Calculated properties

Cs2In7Sb (cesium indium antimonide) (P4mm) (wavelength: 633, thickness: 10) was studied in r2SCAN+rVV10, where its least plasma energy over polarisations equals 1.56 eV, its ratio of the second-greatest to the greatest of the three principal plasma energies equals 1, its reflectance at 633 nm equals 58 %, its plasmonic quality −ε1/ε2 at 633 nm equals 0.02, its lightness L* equals 78 and its redness a* equals 4.